Simulation summary

Crystal  Case  Theory  Remark  Result
free-standing (001) slab of polar orthorhombic (Pca21) ZrO$_2$ with 7 cation layers  polar axis ∥ c, adsorbate-free, P+ and P− faces refer to the as-cut slab  one-shot HSE06 on r2SCAN+rVV10 orbitals and geometries  not checked against measurements; the film left that phase as it relaxed, and what it became depends on the search; the k-mesh can miss a band edge  ionization potential E$_{vac}$ − E$_{VBM}$ at the positively polarized surface 8.16 eV; ionization energy (IE) at the face with negative polarization charge 8.11 eV; electron affinity (EA) on the face with positive polarisation charge 2.98 eV; electron affinity χ of the negatively poled surface 2.93 eV; calculated E$_{gap}$ (counting any surface states) 5.2 eV
a free-standing (100) film of 6 cation layers cut from polar orthorhombic (Pca21) HfO2  polar axis c, at -1.5% biaxial strain, bare  r2SCAN+rVV10  not checked against measurements; the k-mesh can miss a band edge  ionization energy averaged over both surfaces 7.82 eV; electron affinity averaged over both surfaces 3.45 eV; calculated E$_{gap}$ (counting any surface states) 4.4 eV